DFT results

A C atom (in C16H41HfN4; bonded to 3 H and C; one of 8 alike) of reacted Hf(NEt2)4 (turned into C16H41HfN4 (with H from the slab, on O)) on monoclinic HfO₂(-111) hydroxylated to 2.3 bridged and 2.3 terminal OH groups/nm² (areal coverage of 0.57 per square nanometer) was studied in HSE06 ΔSCF on r²SCAN+rVV10 geometries (remark: not checked against measurements; other products may be lower), where its core-level C 1s binding-energy shift (relative to C bonded to 3 H and C in gaseous Hf(NEt2)4) equals -0.63 eV.
Within r²SCAN ΔSCF on r²SCAN+rVV10 geometries, a C atom (in a molecule with no bond to the surface; bonded to 3 H and O; one of 3 alike) of intact adsorbed SiMe(OMe)3 on silanol-terminated SiO₂ (α-cristobalite, (101) face) with 4.9 single ≡Si–OH sites per nm² (areal coverage of 0.61 per square nanometer) (remark: not checked against measurements) is found to have a core-level C 1s binding-energy shift (relative to C bonded to 3 H and O in gaseous SiMe(OMe)3) of 0.36 eV, an initial-state part of the C 1s shift (relative to C bonded to 3 H and O in gaseous SiMe(OMe)3) of 1.11 eV and a final-state (screening) part of the C 1s shift (relative to C bonded to 3 H and O in gaseous SiMe(OMe)3) of -0.75 eV.